crystal, symmetry, theory, remark, result
Pt4Ca2P3, No. 119, r2SCAN, elastically unstable, C11 197 GPa; C12 90.0 GPa; C13 108 GPa; C33 231 GPa; C44 37.6 GPa; C66 -1.5 GPa
ordered MgIn0.5Ga2.5, No. 55, r2SCAN, -, unscreened Drude plasma frequency ħω_p 8.53 eV; lowest bare plasma energy over all polarisations 8.44 eV; energy of the lowest-lying plasmon 13.14 eV; plasmonic FOM (−Re ε/Im ε) at 633 nm 2.5; total solar absorptance of an opaque surface 11 %; daylight transmission at 10 nm thickness 12 %
Fe4BaB4, No. 86, r2SCAN, -, Ba-site V_zz 24.3 ×10²¹ V/m²; Ba quadrupolar asymmetry parameter η_Q 0.00; magnitude of e²qQ/h at the Ba site 138 MHz; highest nuclear quadrupole resonance frequency of barium 69.2 MHz; Fe-site V_zz -8.74 ×10²¹ V/m²; Fe quadrupolar asymmetry parameter η_Q 0.26
TlK3Cs2F6, No. 12, r2SCAN, -, average Cs Bader charge 0.88 e; average K Bader charge 0.88 e; average Tl Bader charge 0.81 e; average F Bader charge -0.87 e
In2ZnSr5, No. 55, r2SCAN, -, n(Zn 3d) per atom summed over filled states 10; band center ε_3d − E_F of occupied Zn states -7.21 eV; n(In 5s) per atom summed over filled states 1.7; band center ε_5s − E_F of occupied In states -5.01 eV; n(In 5p) per atom summed over filled states 3.4; band center ε_5p − E_F of occupied In states -0.92 eV
FeDy6Sb2, No. 189, r2SCAN+rVV10, -, volume-normalised absorption cross-section of a small spherical particle in water over 400–700 nm 17 μm²/μm³; volume-normalised absorption cross-section of a small spherical particle in water over 700–1350 nm 6.9 μm²/μm³
AgGe2O6As, No. 15, r2SCAN, -, Ag-site V_zz 5.93 ×10²¹ V/m²; Ag quadrupolar asymmetry parameter η_Q 0.25; Ge-site V_zz -7.19 ×10²¹ V/m²; Ge quadrupolar asymmetry parameter η_Q 0.42; magnitude of e²qQ/h at the Ge site 34.1 MHz; highest nuclear quadrupole resonance frequency of germanium 5.60 MHz
10H-zinc sulfide, -, r2SCAN shifted to the HSE06 gap, -, absorption threshold for vertical transitions at α = 1 μm⁻¹ 3.41 eV; computed E_onset − E_g 0.03 eV; absorption threshold for vertical transitions at α = 10 μm⁻¹ 4.60 eV; absorption coefficient at 589 nm from direct transitions 0.00 per μm; limiting efficiency of a 0.5-micrometre-thick solar cell based on the direct absorption spectrum 1.6 %